Calculated properties

[LDA] O-deficient monoclinic HfO2 (P21/c) with 1.56% of O sites vacant and uncompensated, clamped to the polar phase's (001) plane at 0% biaxial strain, in its own lowest orientation, Hf32O63 cell (remark: not checked against measurements): smallest of the three pseudocubic lattice parameters = 4.976 angstrom, intermediate pseudo-cubic cell parameter = 5.181 angstrom, longest pseudocubic lattice constant = 5.195 angstrom
[PBEsol] antipolar orthorhombic (Pbca) Hf0.5Zr0.5O2 doped with 6.25 cat.% Al, charge-compensated by oxygen vacancies on 1.56% of the O sites, clamped to the polar phase's (111) plane at +3% biaxial strain, in its own lowest orientation, one quasi-random Hf15Zr15Al2O63 cell (remark: not checked against measurements): smallest of the three pseudocubic lattice parameters = 5.063 angstrom, intermediate pseudo-cubic cell parameter = 5.105 angstrom, longest pseudocubic lattice constant = 5.265 angstrom
[r²SCAN] tetragonal (P42/nmc) Hf0.5Zr0.5O2 co-doped with Gd on 3.12% and Ga on 3.12% of the cation sites, with compensating vacancies on 1.56% of the O sites, stress-free, one quasi-random Hf15Zr15GdGaO63 cell (remark: not checked against measurements): smallest of the three pseudocubic lattice parameters = 5.090 angstrom, intermediate pseudo-cubic cell parameter = 5.093 angstrom, longest pseudocubic lattice constant = 5.214 angstrom
[LDA] polar Pca2₁ phase of ZrO2 with 6.25 cat.% Ti, clamped to the polar phase's (001) plane at 0% biaxial strain, in its own lowest orientation, one quasi-random Zr30Ti2O64 cell (remark: not checked against measurements): smallest of the three pseudocubic lattice parameters = 4.995 angstrom, intermediate pseudo-cubic cell parameter = 5.014 angstrom, longest pseudocubic lattice constant = 5.201 angstrom
[r²SCAN+rVV10] antipolar orthorhombic (Pbca) ZrO2 co-doped with 12.5 cat.% Al and 12.5 cat.% Nb, stress-free, one quasi-random Zr24Al4Nb4O64 cell (remark: not checked against measurements): smallest of the three pseudocubic lattice parameters = 4.964 angstrom, intermediate pseudo-cubic cell parameter = 5.036 angstrom, longest pseudocubic lattice constant = 5.190 angstrom
[LDA] ZrO2 with the monoclinic P21/c structure and dual cation substitution by Ca (3.12%) and Ta (6.25%), stress-free, one quasi-random Zr29Ta2CaO64 cell (remark: not checked against measurements): smallest of the three pseudocubic lattice parameters = 5.080 angstrom, intermediate pseudo-cubic cell parameter = 5.179 angstrom, longest pseudocubic lattice constant = 5.233 angstrom
[r²SCAN] m-phase Hf0.5Zr0.5O2 (P21/c) with a silicon content of 9.38% of all cations, stress-free, one quasi-random Zr15Hf14Si3O64 cell (remark: not checked against measurements; the monoclinic phase is strongly distorted): smallest of the three pseudocubic lattice parameters = 5.088 angstrom, intermediate pseudo-cubic cell parameter = 5.109 angstrom, longest pseudocubic lattice constant = 5.368 angstrom
[PBEsol] indium and tantalum co-doped tetragonal-phase ZrO2 (P42/nmc), at 6.25% and 6.25% of cation sites, respectively, stress-free, one quasi-random Zr28In2Ta2O64 cell (remark: not checked against measurements): smallest of the three pseudocubic lattice parameters = 5.070 angstrom, intermediate pseudo-cubic cell parameter = 5.071 angstrom, longest pseudocubic lattice constant = 5.203 angstrom
[PBEsol] P42/nmc-phase Hf0.5Zr0.5O2 whose cation sites are 6.25% Y and whose O sites are 1.56% vacant, the vacancies compensating the dopant, clamped to the polar phase's (001) plane at -1% biaxial strain, in its own lowest orientation, one quasi-random Hf15Zr15Y2O63 cell (remark: not checked against measurements): smallest of the three pseudocubic lattice parameters = 4.999 angstrom, intermediate pseudo-cubic cell parameter = 5.094 angstrom, longest pseudocubic lattice constant = 5.201 angstrom
[PBEsol] antipolar orthorhombic (Pbca) Hf0.5Zr0.5O2 doped with 3.12 cat.% Mn, charge-compensated by oxygen vacancies on 1.56% of the O sites, stress-free, one quasi-random Zr16Hf15MnO63 cell (remark: not checked against measurements): smallest of the three pseudocubic lattice parameters = 5.005 angstrom, intermediate pseudo-cubic cell parameter = 5.072 angstrom, longest pseudocubic lattice constant = 5.230 angstrom
[r²SCAN] antipolar orthorhombic (Pbca) ZrO2 with La on 12.5% of the cation sites and compensating vacancies on 3.12% of the O sites, with the dopants clustered on neighbouring sites, stress-free, Zr28La4O62 cell (remark: not checked against measurements): smallest of the three pseudocubic lattice parameters = 5.118 angstrom, intermediate pseudo-cubic cell parameter = 5.202 angstrom, longest pseudocubic lattice constant = 5.313 angstrom
[PBEsol] lanthanum and tungsten co-doped tetragonal-phase HfO2 (P42/nmc), at 12.5% and 6.25% of cation sites, respectively, stress-free, one quasi-random Hf26La4W2O64 cell (remark: not checked against measurements; the tetragonal cell is distorted, and is tetragonal only on average): smallest of the three pseudocubic lattice parameters = 5.121 angstrom, intermediate pseudo-cubic cell parameter = 5.138 angstrom, longest pseudocubic lattice constant = 5.295 angstrom
[r²SCAN+rVV10] Hf0.5Zr0.5O2:Yb (18.8 cat%) in the monoclinic P21/c phase with compensating V_O on 4.69% of sites, stress-free, one quasi-random Hf13Zr13Yb6O61 cell (remark: not checked against measurements; the monoclinic phase is strongly distorted): smallest of the three pseudocubic lattice parameters = 5.179 angstrom, intermediate pseudo-cubic cell parameter = 5.186 angstrom, longest pseudocubic lattice constant = 5.320 angstrom
[r²SCAN] HfO2:Lu (6.25 cat%) in the monoclinic P21/c phase with compensating V_O on 1.56% of sites, clamped to the polar phase's (001) plane at 0% biaxial strain, in its own lowest orientation, one quasi-random Hf30Lu2O63 cell (remark: not checked against measurements): smallest of the three pseudocubic lattice parameters = 5.041 angstrom, intermediate pseudo-cubic cell parameter = 5.255 angstrom, longest pseudocubic lattice constant = 5.291 angstrom
[LDA] ZrO2 with the monoclinic P21/c structure and dual cation substitution by Sc (3.12%) and Ta (3.12%), stress-free, one quasi-random Zr30ScTaO64 cell (remark: not checked against measurements): smallest of the three pseudocubic lattice parameters = 5.077 angstrom, intermediate pseudo-cubic cell parameter = 5.174 angstrom, longest pseudocubic lattice constant = 5.233 angstrom
[PBEsol] monoclinic (P21/c) ZrO2 with Gd on 6.25% of the cation sites and compensating vacancies on 1.56% of the O sites, clamped to the polar phase's (001) plane at -1% biaxial strain, in its own lowest orientation, one quasi-random Zr30Gd2O63 cell (remark: not checked against measurements): smallest of the three pseudocubic lattice parameters = 5.026 angstrom, intermediate pseudo-cubic cell parameter = 5.210 angstrom, longest pseudocubic lattice constant = 5.367 angstrom
[r²SCAN+rVV10] scandium and niobium co-doped tetragonal-phase ZrO2 (P42/nmc), at 3.12% and 3.12% of cation sites, respectively, stress-free, one quasi-random Zr30ScNbO64 cell (remark: not checked against measurements): smallest of the three pseudocubic lattice parameters = 5.077 angstrom, intermediate pseudo-cubic cell parameter = 5.078 angstrom, longest pseudocubic lattice constant = 5.200 angstrom
[LDA] Hf0.5Zr0.5O2:La (6.25 cat%) in the monoclinic P21/c phase with compensating V_O on 1.56% of sites, clamped to the polar phase's (111) plane at +2% biaxial strain, in its own lowest orientation, one quasi-random Hf15Zr15La2O63 cell (remark: not checked against measurements): smallest of the three pseudocubic lattice parameters = 4.943 angstrom, intermediate pseudo-cubic cell parameter = 5.092 angstrom, longest pseudocubic lattice constant = 5.301 angstrom
[PBEsol] V,N-codoped t-ZrO2 (P42/nmc) with 12.5% V on the cation sublattice and 6.25% N on the anion sublattice, stress-free, one quasi-random Zr28V4O60N4 cell (remark: not checked against measurements; the tetragonal cell is distorted, and is tetragonal only on average): smallest of the three pseudocubic lattice parameters = 5.046 angstrom, intermediate pseudo-cubic cell parameter = 5.051 angstrom, longest pseudocubic lattice constant = 5.238 angstrom
[LDA] tetragonal (P42/nmc) Hf0.5Zr0.5O2 with Al on 12.5% of the cation sites and W on 6.25% of the cation sites, stress-free, one quasi-random Hf13Zr13Al4W2O64 cell (remark: not checked against measurements; the tetragonal cell is distorted, and is tetragonal only on average): smallest of the three pseudocubic lattice parameters = 4.982 angstrom, intermediate pseudo-cubic cell parameter = 4.992 angstrom, longest pseudocubic lattice constant = 5.141 angstrom
[HSE06] monoclinic (P21/c) HfO2 with Gd on 6.25% of the cation sites, Sc on 6.25% of the cation sites and compensating vacancies on 3.12% of the O sites, stress-free, one quasi-random Hf28Gd2Sc2O62 cell (remark: not checked against measurements): smallest of the three pseudocubic lattice parameters = 5.164 angstrom, intermediate pseudo-cubic cell parameter = 5.184 angstrom, longest pseudocubic lattice constant = 5.309 angstrom
[PBEsol] Hf0.5Zr0.5O2:Zn (9.38 cat%) in the monoclinic P21/c phase with compensating V_O on 4.69% of sites, stress-free, one quasi-random Zr15Hf14Zn3O61 cell (remark: not checked against measurements): smallest of the three pseudocubic lattice parameters = 5.134 angstrom, intermediate pseudo-cubic cell parameter = 5.153 angstrom, longest pseudocubic lattice constant = 5.292 angstrom
[r²SCAN] P42/nmc-phase Hf0.5Zr0.5O2 whose cation sites are 18.8% Fe and whose O sites are 4.69% vacant, the vacancies compensating the dopant, stress-free, one quasi-random Hf13Zr13Fe6O61 cell (remark: not checked against measurements; the tetragonal cell is distorted, and is tetragonal only on average): smallest of the three pseudocubic lattice parameters = 5.066 angstrom, intermediate pseudo-cubic cell parameter = 5.094 angstrom, longest pseudocubic lattice constant = 5.153 angstrom
[PBEsol] P42/nmc-phase HfO2 whose cation sites are 3.12% Ca and whose O sites are 1.56% vacant, the vacancies compensating the dopant, clamped to the polar phase's (111) plane at +1% biaxial strain, in its own lowest orientation, one quasi-random Hf31CaO63 cell (remark: not checked against measurements; the tetragonal cell is distorted, and is tetragonal only on average): smallest of the three pseudocubic lattice parameters = 5.058 angstrom, intermediate pseudo-cubic cell parameter = 5.091 angstrom, longest pseudocubic lattice constant = 5.166 angstrom
[r²SCAN+rVV10] Hf0.5Zr0.5O2 in the antipolar Pbca structure with a cation-site Ge doping level of 25%, stress-free, one quasi-random Hf12Zr12Ge8O64 cell (remark: not checked against measurements): smallest of the three pseudocubic lattice parameters = 4.974 angstrom, intermediate pseudo-cubic cell parameter = 5.053 angstrom, longest pseudocubic lattice constant = 5.175 angstrom
[r²SCAN+rVV10] tetragonal (P42/nmc) HfO2 with Al on 12.5% of the cation sites and compensating vacancies on 3.12% of the O sites, with the dopants filling adjacent cation planes in turn, normal to the polar phase's a axis, stress-free, Hf28Al4O62 cell (remark: not checked against measurements; the tetragonal cell is distorted, and is tetragonal only on average): smallest of the three pseudocubic lattice parameters = 5.010 angstrom, intermediate pseudo-cubic cell parameter = 5.055 angstrom, longest pseudocubic lattice constant = 5.131 angstrom
[PBEsol] tetragonal Hf0.5Zr0.5O2 in P42/nmc with Ge at 6.25% of the cation sites and uncompensated O vacancies at 3.12% of the O sites, stress-free, one quasi-random Hf15Zr15Ge2O62 cell (remark: not checked against measurements): smallest of the three pseudocubic lattice parameters = 5.062 angstrom, intermediate pseudo-cubic cell parameter = 5.063 angstrom, longest pseudocubic lattice constant = 5.163 angstrom
[r²SCAN] m-phase HfO2 (P21/c) with a titanium content of 12.5% of all cations, clamped to the polar phase's (001) plane at 0% biaxial strain, in its own lowest orientation, one quasi-random Hf28Ti4O64 cell (remark: not checked against measurements): smallest of the three pseudocubic lattice parameters = 4.990 angstrom, intermediate pseudo-cubic cell parameter = 5.238 angstrom, longest pseudocubic lattice constant = 5.239 angstrom
[PBEsol] antipolar orthorhombic (Pbca) Hf0.5Zr0.5O2 doped with 6.25 cat.% Sr, charge-compensated by oxygen vacancies on 3.12% of the O sites, stress-free, one quasi-random Hf15Zr15Sr2O62 cell (remark: not checked against measurements): smallest of the three pseudocubic lattice parameters = 5.010 angstrom, intermediate pseudo-cubic cell parameter = 5.108 angstrom, longest pseudocubic lattice constant = 5.261 angstrom
[LDA] Hf0.5Zr0.5O2:Ca (Pca2₁, 3.12% cation-site substitution, 1.56% of O sites vacant for charge balance), clamped to the polar phase's (001) plane at -1% biaxial strain, in its own lowest orientation, one quasi-random Zr16Hf15CaO63 cell (remark: not checked against measurements): smallest of the three pseudocubic lattice parameters = 4.951 angstrom, intermediate pseudo-cubic cell parameter = 5.071 angstrom, longest pseudocubic lattice constant = 5.147 angstrom
[r²SCAN] tetragonal (P42/nmc) HfO2 doped with Y on 6.25% of the cation sites, with compensating vacancies on 1.56% and uncompensated vacancies on 1.56% of the O sites, stress-free, one quasi-random Hf30Y2O62 cell (remark: not checked against measurements; the tetragonal cell is distorted, and is tetragonal only on average): smallest of the three pseudocubic lattice parameters = 5.087 angstrom, intermediate pseudo-cubic cell parameter = 5.088 angstrom, longest pseudocubic lattice constant = 5.181 angstrom
[r²SCAN] antipolar orthorhombic (Pbca) HfO2 doped with 9.38 cat.% Ni, charge-compensated by oxygen vacancies on 4.69% of the O sites, stress-free, one quasi-random Hf29Ni3O61 cell (remark: not checked against measurements; an electronic state is unsure): smallest of the three pseudocubic lattice parameters = 5.014 angstrom, intermediate pseudo-cubic cell parameter = 5.080 angstrom, longest pseudocubic lattice constant = 5.184 angstrom